Simulation summary

Compound & Space group & Method & Colour parameter L* & a* (CIELAB colour) & CIELAB b* & CIELAB chroma \\
\hline
Ca$_2$Ni$_2$Zn & C2/c, no. 15 & DFT (r2SCAN) & 81 & 0.00 & 4 & 4 \\
Al$_2$CaCu$_4$Sr & P$\bar{6}$m2, no. 187 & DFT (r2SCAN) & 83 & -1 & 4 & 4 \\
CaIrNb & P4/nmm, no. 129 & DFT (r2SCAN) & 69 & 2 & 7 & 7 \\
Au$_2$HfRh & Cmcm, no. 63 & DFT (r2SCAN) & 79 & -3 & -1 & 3 \\
B$_3$CoMo & Cmcm, no. 63 & DFT (r2SCAN) & 82 & -2 & 5 & 5 \\
AlAuV$_6$ & Pm$\bar{3}$, no. 200 & DFT (r2SCAN) & 82 & -1 & 2 & 2 \\
Ga$_4$La$_2$Pt$_3$Rh & P$\bar{4}$m2, no. 115 & DFT (r2SCAN) & 77 & 0.00 & 3 & 3 \\
LaY2In & Imm2 & DFT (r2SCAN) & 80 & 1 & 3 & 3 \\
CaSc2Mg & P4mm & DFT (r2SCAN) & 81 & -1 & 3 & 3 \\
CuNPtSr$_2$ & P4/mmm, no. 123 & DFT (r2SCAN) & 72 & -1 & -3 & 3 \\
PtAgZn6 & P-6m2 & DFT (r2SCAN) & 78 & 17 & -4 & 18 \\
VAl12 & Im-3 & DFT (r2SCAN) & 89 & 0.00 & 0.00 & 1 \\
AuScTe2 & Amm2 & r²SCAN+rVV10 & 73 & -1 & 0.00 & 1 \\
Co$_2$Fe$_2$GaInTi$_2$ & P$\bar{4}$m2, no. 115 & DFT (r2SCAN) & 75 & 0.00 & -5 & 5 \\
CrMnFeSb & F-43m & DFT (r2SCAN) & 73 & 5 & -4 & 7 \\
PdRhSn$_2$Sr & P4/nmm, no. 129 & DFT (r2SCAN) & 81 & -2 & 19 & 19 \\